DFT results

tavorite-type lithium iron fluorosulfate
functional: r2SCAN+U
single-axis rms displacement u_rms (Li, 0 K): 0.091 Å
single-axis rms displacement u_rms (Fe, 0 K): 0.045 Å
single-axis rms displacement u_rms (S, 0 K): 0.043 Å
single-axis rms displacement u_rms (O, 0 K): 0.064 Å
single-axis rms displacement u_rms (F, 0 K): 0.064 Å

cesium sodium manganese fluoride (Cs₂NaMnF₆) (space group I4/mmm)
functional: r2SCAN+U
single-axis rms displacement u_rms (Cs, 0 K): 0.043 Å
single-axis rms displacement u_rms (Na, 0 K): 0.071 Å
single-axis rms displacement u_rms (Mn, 0 K): 0.042 Å
single-axis rms displacement u_rms (F, 0 K): 0.068 Å

Ba7Ti2Nb4O21 (space group R-3m)
functional: r2SCAN meta-GGA
single-axis rms displacement u_rms (Ba, 0 K): 0.036 Å
single-axis rms displacement u_rms (Ti, 0 K): 0.038 Å
single-axis rms displacement u_rms (Nb, 0 K): 0.032 Å
single-axis rms displacement u_rms (O, 0 K): 0.059 Å

GeSb₄Te₆S (space group P3̄m1)
functional: r2SCAN+rVV10
single-axis rms displacement u_rms (Ge, 0 K): 0.053 Å
single-axis rms displacement u_rms (Sb, 0 K): 0.044 Å
single-axis rms displacement u_rms (Te, 0 K): 0.041 Å
single-axis rms displacement u_rms (S, 0 K): 0.064 Å

CaHf(BO₃)₂ (space group R3̄)
functional: r2SCAN meta-GGA
single-axis rms displacement u_rms (Ca, 0 K): 0.048 Å
single-axis rms displacement u_rms (Hf, 0 K): 0.029 Å
single-axis rms displacement u_rms (B, 0 K): 0.052 Å
single-axis rms displacement u_rms (O, 0 K): 0.056 Å

RhBO₃ (space group R3̄c)
functional: r2SCAN meta-GGA
single-axis rms displacement u_rms (Rh, 0 K): 0.028 Å
single-axis rms displacement u_rms (B, 0 K): 0.049 Å
single-axis rms displacement u_rms (O, 0 K): 0.050 Å

Li2TiF6 (space group P42/mnm)
functional: r2SCAN meta-GGA
single-axis rms displacement u_rms (Li, 0 K): 0.091 Å
single-axis rms displacement u_rms (Ti, 0 K): 0.042 Å
single-axis rms displacement u_rms (F, 0 K): 0.064 Å

yttrium hafnium sulfide (Y₂HfS₅) (space group Pnma)
functional: r2SCAN meta-GGA
single-axis rms displacement u_rms (Y, 0 K): 0.039 Å
single-axis rms displacement u_rms (Hf, 0 K): 0.031 Å
single-axis rms displacement u_rms (S, 0 K): 0.049 Å

copper gallium iodide (CuGaI₄) (space group I4̄)
functional: r2SCAN+rVV10
single-axis rms displacement u_rms (Cu, 0 K): 0.058 Å
single-axis rms displacement u_rms (Ga, 0 K): 0.048 Å
single-axis rms displacement u_rms (I, 0 K): 0.048 Å

nickel platinum fluoride (NiPtF₆) (space group R3̄)
functional: r2SCAN+U
single-axis rms displacement u_rms (Ni, 0 K): 0.040 Å
single-axis rms displacement u_rms (Pt, 0 K): 0.029 Å
single-axis rms displacement u_rms (F, 0 K): 0.060 Å

BaMnSi₂S₆ (space group C2/c)
functional: r2SCAN meta-GGA
single-axis rms displacement u_rms (Ba, 0 K): 0.044 Å
single-axis rms displacement u_rms (Mn, 0 K): 0.055 Å
single-axis rms displacement u_rms (Si, 0 K): 0.049 Å
single-axis rms displacement u_rms (S, 0 K): 0.055 Å

LaMn2SiN (space group Cmcm)
functional: r2SCAN meta-GGA
single-axis rms displacement u_rms (La, 0 K): 0.033 Å
single-axis rms displacement u_rms (Mn, 0 K): 0.041 Å
single-axis rms displacement u_rms (Si, 0 K): 0.049 Å
single-axis rms displacement u_rms (N, 0 K): 0.059 Å